## Ag₄SiO₄ (silver orthosilicate) in #86
HSE06 hybrid DFT results
computed lowest direct bandgap: 2.27 eV
computed energy gap including spin-orbit interaction: 1.98 eV
mass per unit volume: 6.36 g/cc
formation energy with respect to competing phases: 4 meV atom⁻¹

## Y₃BiS₆ in #11
HSE06 hybrid DFT results
computed lowest direct bandgap: 2.66 eV
computed energy gap including spin-orbit interaction: 2.04 eV

## HgCdTeS in #26
HSE06 hybrid DFT results
computed lowest direct bandgap: 0.68 eV

## Bi₃AsTe₆ in #11
HSE06+D3 results
computed lowest direct bandgap: 0.73 eV
computed energy gap including spin-orbit interaction: 0.33 eV
mass per unit volume: 7.63 g/cc
formation energy with respect to competing phases: 79 meV atom⁻¹

## Pb15OsTe24 in P1
HSE06 hybrid DFT results
computed lowest direct bandgap: 0.79 eV

## Ga₂SiO₄ in #173, spin-unpolarized
r2SCAN meta-GGA results
computed lowest direct bandgap: 3.92 eV

## layered perovskite praseodymium dititanate
HSE06 hybrid DFT results
remark: 4f levels left out
computed lowest direct bandgap: 4.60 eV

## Ag₃F₈ in #14
HSE06 hybrid DFT results
computed lowest direct bandgap: 2.49 eV